Crystal; Symmetry; Case; Functional; Remark; γ_surf [J/m^2]
ScNi2Ge2 (scandium nickel germanide); I4/mmm, #139; (100)-oriented surface, 3.9 Å film; r2SCAN+rVV10; doubtful: it includes the strain energy of another functional's geometry; 1.66
(100) intermetallic Ta6WMo surface; I4/mmm, #139; 9.1 Å film; DFT-PBEsol; -; 2.77
Ru2CuAl3; P4/nmm; (100) surface, 6.3 Å film; DFT-r2SCAN; -; 1.96
(110) intermetallic CaLa2Zn surface; P4mm, #99; 5.2 Å film; DFT-HSE06; doubtful: it includes the strain energy of another functional's geometry; 0.62
(100) intermetallic FeRhPd surface; P4/nmm, #129; 5.4 Å film; DFT (LDA); doubtful: it includes the strain energy of another functional's geometry; 2.76
Al4CO4; Cmc21; (110) surface, 9.6 Å film; optB88-vdW; doubtful: it includes the strain energy of another functional's geometry; 2.74
CaMnSb2 (calcium manganese antimonide); P4/nmm, #129; (100)-oriented surface, 8.6 Å film; DFT-HSE06; "not the ground state; doubtful: it includes the strain energy of another functional's geometry"; 0.93
CrRh2; Cmcm; (010) surface, 13.7 Å film; MACE-MPA-0 (machine-learned potential); -; 2.28
Ti6In2N; P-3m1; (10-10) surface, 10.2 Å film; DFT (LDA); doubtful: it includes the strain energy of another functional's geometry; 1.89
(111) L12 NbRh3 surface; -; 4.4 Å film; HSE12+SOC; doubtful: it includes the strain energy of another functional's geometry; 2.53
(010) intermetallic BaPtZn3 surface; Cmc2_1, #36; 18.0 Å film; vdW-DF-C09; doubtful: it includes the strain energy of another functional's geometry; 1.07
(110) intermetallic Mg5La2Y surface; I4/mmm, #139; 5.2 Å film; PET-MAD-S 1.6 (machine-learned potential); -; 0.81